Computed values

| formula | space group | theory | result |
|---|---|---|---|
| VTa2NbC4 | R3m | PBEsol | E$_f$ -0.6 eV per atom |
| TaWMo$_4$RuIr | Pmm2, #25 | PET-OMat-S (machine-learned potential) | arithmetic mean of the Voigt and Reuss shear moduli 98.88 GPa; E$_{Hill}$ 262.6 GPa; maximum zone-centre vibrational frequency of the computational cell 258.3 cm-1; energy of mixing ΔE$_{mix}$ (reference states: W$_2$Mo$_4$RuIr and Ta$_2$Mo$_4$RuIr, both in space group Pmmm) -0.469 meV per atom; Poisson's ratio from the Hill-averaged bulk and shear moduli 0.328; longitudinal acoustic velocity (polycrystalline average) 5.310 km/s |